First-principles data

compound & symmetry & case & method & remark & result \\
\hline
V2MoSe6 & C2/m & - & r2SCAN+D3(BJ) & - & lattice parameter along the a axis 15.84 Å; b 3.316 Å; length of lattice vector c 7.424 Å; D$_{calc}$ 6.147 g cm⁻³; mean nearest-neighbour distance 2.428 Å; ∠(a, c) of the conventional cell 111.4 ° \\
AlInPt$_{2}$Mg$_{4}$ & P$\bar{6}$m2, #187 & (11$\bar{2}$0) surface plane, 9.0 Å slab & DFT-HSE06 & - & E$_{vac}$ − E$_{F}$ 4.18 eV \\
nickel monoboride & Cmcm, #63 & - & SCAN & - & mean density of states in a window of roughly ±0.4 eV centred on E$_{F}$ 0.293 states/eV per atom \\
Y6MnAs2 & P31m & P substituting for As, 1 in 6 & MACE-MPA-0 (machine-learned potential) & - & substitution energy E$_{sub}$ 0.04 eV \\
Cu$_{3}$Ag$_{4}$ & R3m, #160 & neutral point defect Ag$_{i}$, supercell size: 28 atoms & r2SCAN+D3(BJ) & - & mean density of states in a window of roughly ±0.4 eV centred on E$_{F}$ 0.269 states/eV per atom \\
BeK$_{2}$Rb$_{2}$As$_{2}$ & R$\bar{3}$m, #166 & (11$\bar{2}$0) surface plane, 14.2 Å slab & DFT-PBEsol & - & surface energy 0.31 J m⁻² \\
HfLaSbO$_{6}$ & P312, #149 & (11$\bar{2}$0) surface plane, 8.1 Å slab & DFT-PBEsol & - & VBM depth below vacuum 6.75 eV \\
MnMg$_{26}$Se$_{27}$ & F$\bar{4}$3m, #216 & - & DFT-HSE06 & - & calculated maximum bandgap in the neighbourhood of the Fermi energy 3.372 eV; calculated E$_{gap}$ (HOMO-LUMO) 3.372 eV; maximum atom-resolved spin moment 4.563 μB \\
NiZr$_{5}$Sb$_{3}$ & P6$_{3}$/mcm, #193 & point defect Zn$_{Ni}$, 1/4 substitution & HISS & doubtful: the cells may be in different spin or electronic states, so their differences needn't come from the stated change & mean density of states in a window of roughly ±0.4 eV centred on E$_{F}$ 0.447 states/eV per atom \\
CaGeP$_{2}$O$_{8}$ & C2/c, #15 & neutral point defect Vac$_{Ca}$, supercell size: 48 atoms & DFT-r2SCAN & - & total spin moment per cell 2 μB; maximum atom-resolved spin moment 0.280 μB \\
YFeRuAsP & C2 & - & DFT-HSE06 & - & calculated electronic band gap 0.00 eV \\
Ir$_{10}$MoV & Imm2, #44 & - & SevenNet-0 (machine-learned potential) & - & bulk modulus B$_{0}$ 316 GPa \\
Al$_{2}$MgSe$_{4}$ & P$\bar{4}$2m, #111 & point defect In$_{Al}$, 1/8 substitution & DFT-r2SCAN & - & substitution energy E$_{sub}$ 0.78 eV \\
Cd$_{2}$AgCu$_{3}$I$_{8}$ & C2, #5 & - & r2SCANh & doubtful: it includes the strain energy of another functional's geometry & alloy formation enthalpy from the I$\bar{4}$2m parent compounds Ag$_{2}$CdI$_{4}$ and Cu$_{2}$CdI$_{4}$ 1.801 meV atom⁻¹ \\
Co3CuAl4 & P4/mmm & (110) surface, 4.0 Å film & r2SCAN+rVV10 & - & E$_{vac}$ − E$_{F}$ 4.83 eV \\
LaAg3Al & I4mm & (100) surface, 6.4 Å film & DFT (LDA) & doubtful: it includes the strain energy of another functional's geometry & surface energy 1.14 J m⁻² \\